When Cs2RbTlBr6 in Fm-3m is calculated with r2SCAN+rVV10, the density is 4.22 g/cm³, the energy above competing phases is 54 meV/atom and the cohesive energy is 2.82 eV/atom.
We ran r2SCAN+rVV10 on Mg₂PdF₆ in P-31m and found that its volume is 12 Å³ per atom.
When molybdenum boron carbide in Cmcm is calculated with DFT (PBE), the shear modulus is 187.1 GPa and the Young's modulus is 469 GPa. In the lab, Mo2BC (Cmcm) shows a Young's modulus of 460 GPa (orthorhombic).
We ran r2SCAN meta-GGA on lanthanum sulfoiodide in Pbca and found that its energy of formation is -2.2 eV per atom.